tetragonal ordered Si$_{0.1}$Ge$_{0.9}$ in I-4m2, uniaxial strain ε = +0.8% along [110]
functional: GGA-PBEsol
remark: without LO-TO splitting
top zone-centre optical mode: 386 1/cm

LaLuCo2Si2 in Imma, +2.4% uniaxial strain along [100]
functional: r²SCAN
remark: without LO-TO splitting
top zone-centre optical mode: 386 1/cm

VTe2 in P-3m1
functional: BEEF-vdW
remark: doubtful: it relaxed to a cell whose proportions differ from the given one's by over 8%; without LO-TO splitting
top zone-centre optical mode: 260 1/cm

zinc-blende MgSe in F-43m
functional: HSE
remark: without LO-TO splitting
top zone-centre optical mode: 272 1/cm

monoclinic Cs$_{2}$HgSnS$_{4}$ in C2
functional: r²SCAN
remark: without LO-TO splitting
top zone-centre optical mode: 363 1/cm

trigonal LaLuO$_{3}$ in P3m1, at 12 gigapascals
functional: PET-OMat-S (machine-learned potential)
remark: without LO-TO splitting
top zone-centre optical mode: 551 1/cm

rhombohedral ordered In$_{0.4}$Al$_{0.6}$P$_{0.8}$Sb$_{0.2}$ in R3m, biaxial ε$_{∥}$ = +1%, (11-20) plane
functional: GGA-PBEsol
remark: without LO-TO splitting
top zone-centre optical mode: 430 1/cm

tetragonal Ba$_{2}$BeN$_{2}$ in I4/mmm, uniaxial strain ε = +1.5% along [100]
functional: PBEsol+D3(BJ)
remark: without LO-TO splitting
top zone-centre optical mode: 1207 1/cm

MoSi2C3 in I-4m2
functional: r²SCAN
remark: without LO-TO splitting
top zone-centre optical mode: 791 1/cm

LaLuZrGa2 in I-4m2
functional: HSE
remark: without LO-TO splitting
top zone-centre optical mode: 208 1/cm

L12 MnPt3 in Pm-3m, +2% biaxial strain in the (111) plane
functional: AM05
remark: without LO-TO splitting
top zone-centre optical mode: 212 1/cm

rhombohedral Sr$_{2}$TeBr$_{2}$ in R-3m, uniaxial strain ε = +0.75% along [0001]
functional: HSE06+D3
remark: without LO-TO splitting
top zone-centre optical mode: 160 1/cm

In5AlAs2Sb4 in P3m1, +2% biaxial strain in the (0001) plane
functional: GGA-PBEsol
remark: without LO-TO splitting
top zone-centre optical mode: 332 1/cm

scheelite CaWO$_{4}$, biaxial ε$_{∥}$ = +1.5%, (001) plane
functional: GGA-PBEsol
remark: without LO-TO splitting
top zone-centre optical mode: 901 1/cm
measured: unstrained CaWO4 (scheelite, I41/a): highest zone-centre phonon 912 cm⁻¹ (single crystal, Raman, Ag mode)

CaMn2Bi2 in P-3m1
functional: GGA-PBEsol
remark: not the ground state; without LO-TO splitting
top zone-centre optical mode: 183 1/cm

tetragonal Al$_{3}$BN$_{2}$P$_{2}$ in P-4m2
functional: PET-OMat-S+D3(BJ) (machine-learned potential)
remark: without LO-TO splitting
top zone-centre optical mode: 717 1/cm